First-principles data

1. tetragonal ZnLa3 (No. 123): r²SCAN bulk modulus 34 GPa
2. 1T-palladium diselenide: r2SCAN+rVV10 bulk modulus 63 GPa
3. tetragonal barium indate (Ba2In2O5) (No. 121): r²SCAN bulk modulus 98 GPa
4. orthorhombic Al3Sc4Si (No. 25): r²SCAN bulk modulus 80 GPa
5. WRh2Pt (Amm2): r²SCAN bulk modulus 308 GPa
6. triclinic Sc11Sb3O24 (No. 1): r²SCAN bulk modulus 183 GPa
7. Sc2Mg2CuAgAu2 (P-4m2): r²SCAN bulk modulus 96 GPa
8. YRh5SnP2 (P4/mmm): r²SCAN bulk modulus 184 GPa
9. monoclinic SnBi4S7 (No. 8): r2SCAN+rVV10 bulk modulus 44 GPa
10. LaMgB5O10 (P21/c): r²SCAN bulk modulus 155 GPa
11. tetragonal Pt2TiScCa (No. 119): r²SCAN bulk modulus 107 GPa
12. orthorhombic TiMgN2 (No. 62): r²SCAN bulk modulus 174 GPa
13. La2CuZnAl6 (P4mm): r²SCAN bulk modulus 82 GPa
14. cubic Bi2Pd6P (No. 225): r²SCAN bulk modulus 134 GPa
15. orthorhombic La6SiN4 (No. 63): r²SCAN bulk modulus 87 GPa
16. Ni2Pt3Cu (P4/mmm): r²SCAN bulk modulus 225 GPa
17. MgZr4Rh5 (P4/mmm): r²SCAN bulk modulus 156 GPa
18. tetragonal SnMo3V4 (No. 123): r²SCAN bulk modulus 212 GPa
19. orthorhombic ZnIrCa2 (No. 38): r²SCAN bulk modulus 50 GPa
20. ScMg16Al12 (I-43m): r²SCAN bulk modulus 56 GPa
21. Na2Ba6Ru2V2O17 (P63/mmc): r²SCAN bulk modulus 80 GPa
22. C10H8N2O6V2Zn (P-1): r2SCAN+rVV10 bulk modulus 24 GPa
23. tetragonal ZnCu2Ni (No. 119): r²SCAN bulk modulus 166 GPa
24. Ti6BBi2 (P-62m): r²SCAN bulk modulus 117 GPa